Computed values

amorphous InGaZnO₄ cooled from the melt at 270 K/ps, O atom (bonded to 2 In and 1 Zn; 2.80 Å from the defect) at an O vacancy holding one H (charge -1; as H on metal; the missing O was bonded to 1 In, 1 Ga and 2 Zn; nearest metals Ga at 1.9 Å, Zn at 2.4 Å, Zn at 2.5 Å, In at 2.9 Å and Ga at 3.4 Å) by r²SCAN (remark: not checked against measurements; a learned potential made the glass; it may ionize in a larger cell; metals trap two of the electrons, and in HSE06 such forms are almost never as stable as charge +1; without the cell's charged background, about 0.2 eV higher per unit of positive charge; with the core hole its sign may differ) => initial-state O 1s core-level shift (CLS) from the mean O binding energy in the defect-free film -0.59 eV, initial-state ΔBE(O 1s) vs. the same atom without the defect 0.08 eV